| compound | system | theory | strain energy [meV atom⁻¹] | half-trace of the in-plane stress tensor (compression negative) [GPa] |
|---|---|---|---|---|
| ThCr2Si2-type LaNi2As2 | under biaxial strain of +1.5% in the (001) plane | PET-MAD-S 1.6 (machine-learned potential) | 3.203 | 1.988 |